First-principles data

formula & symmetry & theory & mean nearest-neighbour (NN) distance of ruthenium for a coordination number of 11 [Å] \\
\hline
Rh3 Ru1 Zr4 & Amm2, No. 38 & DFT (r2SCAN) & 2.943 \\